First-principles data

* platinum disulfide (space group #164), two-dimensional structure, 3 layers: GGA-PBE conduction band minimum below the vacuum level 4.64 eV
* Ge2BiSb3Te4Se4 (space group #8): PW91 (remark: doubtful: it includes the strain energy of another functional's geometry) heat of formation -0.09 eV/atom
* RbCsPtI6 (space group #216), calcium dopant on a rubidium site (Ca_{Rb}), 1 in 4: GGA-PBEsol (remark: doubtful) substitutional energy -0.84 eV
* ilmenite potassium metaantimonate(11-20) surface, 5.5 Å film: GGA-PBE surface energy 0.52 J/m²